Computed values

* NbC (Fm-3m), in tension along [111], other stresses relaxed: r²SCAN (remark: past the first instability in r2SCAN) smallest niobium–carbon separation at maximum stress between atoms that were neighbours at zero strain 2.42 angstrom, d_max(Nb–C) at peak stress over pairs that are neighbors at zero strain 2.42 angstrom